AlSnTe3 [P-31m] by B3PW91 -> calculated bandgap 1.4 eV
MnCo4In3 [R-3m], +0.5% biaxial strain in the (0001) plane by HSE06 -> calculated bandgap 0.0 eV
K3In2Br5 [I4/mmm] by HSEsol -> calculated bandgap 2.3 eV
Ru3Ga2B2 [Cmmm] by TM -> calculated bandgap 0.0 eV